HSE06 + SOC gives the Ge/Ge0.4375Si0.5625 heterojunction, (001) orientation, at the in-plane lattice constant of Ge0.4375Si0.5625 an electron barrier from Ge into Ge0.4375Si0.5625 of -0.281 eV, a hole barrier from Ge into Ge0.4375Si0.5625 of 0.590 eV, a theoretical E$_{g}$(Ge) of 0.672 eV and a theoretical E$_{g}$(Ge0.4375Si0.5625) of 0.981 eV.

HSE06 + SOC gives the Al$_{0.9375}$In$_{0.0625}$As/Zn$_{0.5}$Mg$_{0.5}$S$_{0.875}$Se$_{0.125}$ heterojunction, (110) orientation, at the in-plane lattice constant of GaAs (remark: this method failed a lab check: barrier for electrons) an electron barrier from Al0.9375In0.0625As into Zn0.5Mg0.5S0.875Se0.125 of 0.00736 eV.